Calculated properties

Crystal & System & Functional & Bader charge of the reacting Cu atom at the transition state [e] & Bader charge of the reacting C atom at the transition state [e] & Bader charge of the reacting H atom at the transition state [e] \\
\hline
clean (111) surface of copper & reaction MeSO3H → CH3O3S* + H* (by C-H scission; MeSO3H = methanesulfonic acid), 0.88 nm² surface unit cell & r2SCAN+rVV10 & 0.17 & -0.34 & -0.08 \\